With HSE06 ΔSCF on r2SCAN+rVV10 geometries, we obtain for a surface Ga atom (bonded to 5 O, and to O of the adsorbate; 1.8 Å below the adsorbate-free surface's top heavy atom) beside the adsorbed product of the step O-GaMe2* + H2O → O-GaMe(OH)* + CH4 (earlier: GaMe3 binds at O-H and loses Me as CH4) on hydroxylated β-Ga2O3(010), with 5.8 terminal OH and 5.8 bridging OH per nm² (coverage 0.73 per nm²) (remark: its lab check passed, but had no case like this; its calibration, in a metal, may not carry over; the product may have lower forms) an E_B(Ga 2p3/2) (adsorbate-free surface E_vac = 0, calibrated to one experimental line) of 1122.46 eV.

With r2SCAN ΔSCF on r2SCAN+rVV10 geometries, we obtain for a surface Ga atom (bonded to 3 O, and to O of the adsorbate; 1.5 Å below the adsorbate-free surface's top heavy atom) beside the adsorbed product of the step O-Ta(NtBu)(NEt2)2* + H2O → O-Ta(NtBu)(NEt2)(OH)* + HNEt2 (earlier: Ta(NtBu)(NEt2)3 binds at O-H and loses NEt2 as HNEt2) on amorphous InGaZnO4 with 6.9 OH groups/nm² (θ = 0.86 nm⁻²) (remark: its lab check passed, but had no case like this; one small patch, and a learned potential made the glass; the surface is metastable, as it has a lower form; its calibration, in a metal, may not carry over; the product may have lower forms) an E_B(Ga 2p3/2) (adsorbate-free surface E_vac = 0, calibrated to one experimental line) of 1122.26 eV.

With HSE06 ΔSCF on r2SCAN+rVV10 geometries, we obtain for a surface Ga atom (bonded to 3 N, and to O of the adsorbate; 0.1 Å above the adsorbate-free surface's top heavy atom) beside reacted RuO4 (split into O3Ru (on Ga and N) and O (on Ga)) on clean GaN(10-10) surface (θ = 1.01 nm⁻²) (remark: its lab check passed, but had no case like this; its calibration, in a metal, may not carry over; other products may be lower; less sure, as electrons probably drifted into a level that the hole pulls down) an E_B(Ga 2p3/2) (adsorbate-free surface E_vac = 0, calibrated to one experimental line) of 1122.48 eV.